Calculated properties

Task: estimate the r2SCAN result for an In atom (bonded to 5 O; 3.16 Å from the defect) at interstitial H (charge -1; as a hydroxyl; nearest metals Ga at 2.5 Å, Ga at 2.6 Å, In at 2.7 Å, In at 3.2 Å and Ga at 3.2 Å) in amorphous InGaO_x (In/Ga = 1/2) (remark: such values missed their lab check, which had only other elements; a learned potential made the glass; metals trap two of the electrons, and in HSE06 such forms are almost never as stable as charge +1).
Answer: QCC C_Q for In-115 241 MHz and asymmetry parameter of the nuclear quadrupole interaction 0.55

Task: estimate the HSE06 on r²SCAN geometries result for an In atom (bonded to 6 O at 2.02 to 2.60 Å) in amorphous InGaO_x (In/Ga = 3/1) (quenched structure 7, no defects) (remark: such values missed their lab check, which had only other elements; a learned potential made the glass).
Answer: QCC C_Q for In-115 365 MHz

Q: What does r2SCAN give for an In atom (bonded to 5 O at 2.07 to 2.54 Å) in a-In–Ga–Zn–O with cation ratio In:Ga:Zn = 4:1:1 (quenched structure 6, no defects) (remark: such values missed their lab check, which had only other elements; a learned potential made the glass)?
A: The QCC C_Q for In-115 is -173 MHz and the asymmetry parameter of the nuclear quadrupole interaction is 0.85.

Q: What does HSE06 on r²SCAN geometries give for an In atom (bonded to 5 O at 2.06 to 2.17 Å) in amorphous InZnO_x (In/Zn = 2/1) (quenched structure 4, no defects) (remark: such values missed their lab check, which had only other elements; a learned potential made the glass)?
A: The QCC C_Q for In-115 is -154 MHz.

Task: estimate the LAK on r²SCAN geometries result for an In atom (bonded to 5 O and 1 H; to 6 O without the defect; 2.04 Å from the defect) at an O vacancy holding one H (charge +1; as H on metal; the missing O was bonded to 1 In and 2 Zn; nearest metals Zn at 1.9 Å, Zn at 2.0 Å, In at 2.1 Å, In at 3.3 Å and Ga at 3.4 Å) in a-In–Ga–Zn–O with cation ratio In:Ga:Zn = 3:1:2 (remark: such values missed their lab check, which had only other elements; a learned potential made the glass; the sign means little, as η is near 1).
Answer: QCC C_Q for In-115 48 MHz

Task: estimate the r2SCAN result for an In atom (bonded to 6 O; 3.62 Å from the defect) at interstitial H (charge -1; as H on metal; nearest metals Zn at 1.9 Å, In at 1.9 Å, Zn at 2.1 Å, Zn at 2.2 Å and In at 3.4 Å) in amorphous In-Ga-Zn oxide (In:Ga:Zn = 2:1:3) (remark: such values missed their lab check, which had only other elements; a learned potential made the glass; usually not the lowest form at this charge; includes a lasting rearrangement of the glass).
Answer: QCC C_Q for In-115 71 MHz and asymmetry parameter of the nuclear quadrupole interaction 0.05

Q: What does HSE06 on r²SCAN geometries give for an In atom (bonded to 6 O; to 5 O without the defect; 3.84 Å from the defect) at an O vacancy holding one H (charge +1; as H on metal; the missing O was bonded to 1 In and 2 Ga; nearest metals Ga at 1.7 Å, Ga at 2.1 Å, In at 2.5 Å, Ga at 3.0 Å and Zn at 3.6 Å) in a-In–Ga–Zn–O with cation ratio In:Ga:Zn = 3:2:1 (remark: such values missed their lab check, which had only other elements; a learned potential made the glass)?
A: The QCC C_Q for In-115 is -139 MHz.

Q: What does HSE06 on r²SCAN geometries give for an In atom (bonded to 5 O; to 6 O without the defect; 2.96 Å from the defect) at an O vacancy (charge +2; the missing O was bonded to 4 In; nearest metals In at 1.8 Å, In at 2.4 Å, In at 2.9 Å, In at 3.0 Å and Zn at 3.2 Å) in amorphous InZnO_x (In/Zn = 5/1) (remark: such values missed their lab check, which had only other elements; a learned potential made the glass)?
A: The QCC C_Q for In-115 is 173 MHz.

Q: What does HSE06 on r²SCAN geometries give for an In atom (bonded to 6 O at 2.11 to 2.32 Å) in amorphous In-Ga oxide (In:Ga = 2:1) (defect-free, quenched sample 4) (remark: such values missed their lab check, which had only other elements; a learned potential made the glass)?
A: The QCC C_Q for In-115 is 213 MHz.

Task: estimate the r2SCAN result for an In atom (bonded to 4 O; to 5 O without the defect; 2.63 Å from the defect) at an O vacancy (charge +2; the missing O was bonded to 3 In and 1 Ga; nearest metals In at 2.3 Å, Ga at 2.4 Å, In at 2.6 Å, In at 2.8 Å and In at 3.8 Å) in amorphous In-Ga oxide (In:Ga = 1:1) (remark: such values missed their lab check, which had only other elements; a learned potential made the glass).
Answer: QCC C_Q for In-115 259 MHz and asymmetry parameter of the nuclear quadrupole interaction 0.28

Task: estimate the r2SCAN result for an In atom (bonded to 6 O at 2.12 to 2.53 Å) in a-In–Ga–Zn–O with cation ratio In:Ga:Zn = 3:1:1 (quenched structure 7, no defects) (remark: such values missed their lab check, which had only other elements; a learned potential made the glass).
Answer: QCC C_Q for In-115 215 MHz and asymmetry parameter of the nuclear quadrupole interaction 0.68

Task: estimate the HSE06 on r²SCAN geometries result for an In atom (bonded to 4 O; to 5 O without the defect; 2.75 Å from the defect) at an O vacancy holding one H (charge +1; as H on metal; the missing O was bonded to 2 In and 2 Zn; nearest metals Zn at 1.9 Å, In at 2.3 Å, Zn at 2.6 Å, In at 2.7 Å and Zn at 3.1 Å) in amorphous InZnO_x (In/Zn = 1/2) (remark: such values missed their lab check, which had only other elements; a learned potential made the glass).
Answer: QCC C_Q for In-115 -111 MHz